Computed values

Within rev-vdW-DF2, the band of the bend of OH bonded to Si (mixed with the motion of the slab's own bonds; 2 modes per cell) at the reacting site after the step O-MoCl4* + BEt3 → O-MoEtCl3* + BEt2Cl (earlier: MoCl5 binds at O-H and loses Cl as HCl) on α-cristobalite SiO₂(101) surface with 4.9 single silanol groups per nm² (A_cell = 1.6 nm²) (remark: such values missed their lab check in r2SCAN+rVV10; the product may have lower forms; less sure, as it couples to atoms that were held) is found to have an intensity-weighted band center in the harmonic approximation of 840 1/cm.